Simulation summary

Task: estimate the rVV10 result for a neutral vacancy on the Sn sublattice in α-SnSe in Pnma, No. 62 (32-atom supercell) (remark: doubtful: the cells may differ in a second way, such as a distortion that only some of them made, so their differences needn't come from the stated change).
Answer: average outward breathing displacement of the defect's nearest neighbours 0.532 Å and maximum host-atom displacement 1.243 Å

Task: estimate the PBE+D3(BJ) result for Sn2PtS2Se4 in Cm, No. 8.
Answer: lattice parameter a 12.99 Å, b-axis length 3.757 Å, c 8.563 Å, crystallographic density D_x 6.580 g/cm^3, average nearest-neighbour interatomic distance 2.550 Å and β (conventional cell) 101.1 degrees

Q: What does DFT-PBE give for a (110)-oriented YSc3InN5 surface in I4mm, No. 107 (thickness t = 6.9 Å)?
A: The electron affinity χ is 2.63 eV.

Task: estimate the DFT (LDA) result for a (010)-oriented ordered Zr0.5Ti0.5Si surface in Pmc2_1, No. 26 (thickness t = 5.1 Å).
Answer: D(E) averaged from about 0.2 eV below to about 0.2 eV above E_F 1.148 states/eV per atom